DFT results

Task: estimate the PET-OMat-S (machine-learned potential) result for Co2RuPtSi8 in Pmm2.
Answer: formation energy from the elements -0.41 eV atom⁻¹

Q: What does PBE+D3(BJ) give for thallium gallium sulfide in P-6m2 (remark: doubtful: the gap is so narrow that the bands may be inverted)?
A: The average electron effective mass is 0.08 m_e.

Task: estimate the RPBE result for Ti3VO8 in P-4m2 (under 5 GPa pressure).
Answer: volume per atom 11.4 Å³ per atom

Q: What does rSCAN give for BiSb in Fm-3m (remark: doubtful)?
A: The N(E) within ~0.2 eV of E_F is 0.186 states/eV per atom.

Q: What does GGA-PBEsol give for Ni4Zn3Si3 in Pm?
A: The formation energy from the elements is -0.42 eV atom⁻¹.

Q: What does MACE-MPA-0 (machine-learned potential) give for InGaAl2S6 in P-3m1?
A: The compression modulus is 87 GPa.

Q: What does PET-OMAD-S+D3(BJ) (machine-learned potential) give for Ga2NP in P-6m2 (remark: doubtful: it relaxed to a cell whose proportions differ from the given one's by over 8%)?
A: The volume per atom is 16.0 Å³ per atom.

Q: What does GGA-PBEsol give for TiTaW2Co12 in Amm2 (+0.75% biaxial strain in the (001) plane)?
A: The N(E) within ~0.4 eV of E_F is 0.986 states/eV per atom, the strain energy per atom is 2.201 meV/atom and the mean in-plane stress (negative in compression) is 4.253 GPa.

Task: estimate the MEAM (force field) result for Fe3CoNi2 in P4/mmm.
Answer: volume per atom 11.5 Å³ per atom

Task: estimate the GGA-PBE result for Al3PAs2 in Imm2.
Answer: static dielectric constant κ 11.2

Task: estimate the PET-MAD-S 1.6 (machine-learned potential) result for YTaCu2Si4 in P4mm.
Answer: volume per atom 15.7 Å³ per atom

Task: estimate the GGA-PBEsol result for SnGeSi2O8 in Imm2.
Answer: harmonic average of the effective mass of holes over crystal directions 1.317 m_e

Q: What does WC give for B2 TiRh?
A: The N(E) within ~0.2 eV of E_F is 1.409 states/eV per atom and the mean Fermi velocity ⟨v_F⟩ is 3.494 10⁵ m/s.

Task: estimate the r2SCAN+rVV10 result for Ga5Al3Se8 in P3m1 (biaxially strained by +2% in the (0001) plane, cell otherwise fixed).
Answer: average electron effective mass 0.54 m_e

Task: estimate the GGA-PBEsol result for ScBi2FeO6 in R3 (under uniaxial strain of -1.5% in the [0001] direction) (remark: not the ground state).
Answer: volume per atom 12.8 Å³ per atom

Q: What does r²SCAN give for a sheet of Hf3S4Se2 (-1.5% biaxial strain in its plane) (remark: doubtful)?
A: The average electron effective mass is 0.40 m_e.

Q: What does r2SCAN+rVV10 give for CoVS2Se2 in P-6m2?
A: The net magnetic moment μ is 0.16 Bohr magnetons per atom.

Q: What does MACE-MPA-0 (machine-learned potential) give for B2 ruthenium aluminide in Pm-3m ((001) biaxial strain, ε = +1.2%) (remark: without LO-TO splitting)?
A: The highest phonon wavenumber at q = 0 (without LO–TO splitting) is 276 cm-1.

Task: estimate the GGA-PBE result for Hf3Cr2Sn6 in Pmmn.
Answer: largest atomic spin magnetic moment 2.590 μ_B

Task: estimate the MS2 result for ZrTiNb2N4 in R3m.
Answer: N(E) within ~0.2 eV of E_F 0.395 states/eV per atom

Q: What does r2SCAN+D4 give for GaAl4P4As in R3m (under 8 GPa pressure)?
A: The min. optical phonon freq. at Γ (imag. as negative) is 56.93 cm-1, the relative permittivity ε_r (electronic contribution, averaged over directions) is 7.776, the directionally averaged long-wavelength refractive index is 2.788 and the n_e − n_o is -0.004.

Q: What does r²SCAN give for ScInN2 in Pna2_1?
A: The average electron effective mass is 0.48 m_e.

Task: estimate the LDA result for carbon in Fd-3m (under 2 GPa pressure).
Answer: average electron effective mass 0.40 m_e
In the lab, C (diamond, Fd-3m) at ambient pressure shows an electron mass of 0.386 m_e (single crystal, conductivity, time-resolved cyclotron resonance).

Q: What does PBE+SOC give for an atomically thin sheet of calcium hydride iodide (remark: doubtful)?
A: The harmonic average of the effective mass of holes over crystal directions is 1.198 m_e.